Simulation summary

Ni4Zn (space group R-3m, #166) was studied in DFT-r2SCAN, where its real permittivity ε′ at 633 nm equals -12 and its optical dielectric constant (imaginary part, 633 nm) equals 21.
Pt3In2Sn2 (space group C2/m, #12) was studied in DFT-r2SCAN, where its incompressibility equals 117 GPa.
Within DFT-r2SCAN, Y6CoIn2 (space group Fm-3m, #225) is found to have a volume per atom of 28.2 A^3/atom.
Within r2SCAN+rVV10, C12H11Cl2HgNO3 (space group P-1) is found to have a closest H–C contact distance of 1.08 Å, a closest C–O contact distance of 1.21 Å, a closest N–C contact distance of 1.32 Å, a closest C–C contact distance of 1.37 Å and a closest Hg–Cl contact distance of 2.38 Å.
MgCd2O3 (space group Cc, #9) was studied in DFT-r2SCAN, where its rigidity modulus equals 25.6 GPa, its Young's modulus equals 71.4 GPa, its Poisson coefficient equals 0.39, its mass per unit volume equals 5.63 g/cm³, its bulk modulus equals 112 GPa and its universal elastic anisotropy index equals 2.5.
HfZrSnC (space group P6_3mc, #186) was studied in DFT-r2SCAN, where its real permittivity ε′ at 633 nm equals 3.7 and its optical dielectric constant (imaginary part, 633 nm) equals 16.
Within DFT-r2SCAN, ScNiPd (space group C2/m, #12) is found to have an Im ε_inter at ħω = 0.5 eV of 33, an Im ε_inter at ħω = 0.75 eV of 37, an Im ε_inter at ħω = 1 eV of 34, an Im ε_inter at ħω = 1.25 eV of 30, an Im ε_inter at ħω = 1.5 eV of 25 and an Im ε_inter at ħω = 2 eV of 21.
Within DFT-r2SCAN, La3Pd2Cu (space group P21/m) is found to have a N_5d(E_F) of La in states/(eV·La atom) of 1.04, a N_4f(E_F) of La in states/(eV·La atom) of 0.093, a N_4d(E_F) of Pd in states/(eV·Pd atom) of 0.11 and a N_3d(E_F) of Cu in states/(eV·Cu atom) of 0.070.